Calculations on Cu₃Sb₄Y₃ in I4̄3d with HSE06 yield a calculated Eg^dir of 0.69 eV.